Calculations on a surface Zr atom (bonded to 6 O, and to N of the adsorbate; 1.5 Å below the adsorbate-free surface's top heavy atom; one of 2 alike) beside the adsorbed product of the step O-H* + ZrCp(NMe2)3 → O-Zr(C5H5)(NMe2)2* + HNMe2 on monoclinic ZrO₂(1̄11) hydroxylated to 4.5 bridged OH groups/nm² (surface coverage 0.75 nm⁻²) with r²SCAN+rVV10 (remark: the product may have lower forms) yield a shortest bond length Zr-O of 2.08 Å, a longest bond length Zr-O of 2.30 Å and a bond length Zr-N (to the adsorbate) of 2.43 Å.